Calculated properties

DFT (r2SCAN) predicts that Li₃RbI₄ (No. 221) (remark: doubtful: it includes the strain energy of another functional's geometry) has a formation energy referenced to the Fm3̄m phases of RbI and LiI of 150.3 meV per atom. PET-OMAD-S (machine-learned potential) gives LiRbI₂ (No. 123) (remark: doubtful: the cell and its end members may not have kept one structure) a formation energy referenced to the Fm3̄m phases of RbI and LiI of 150.9 meV per atom.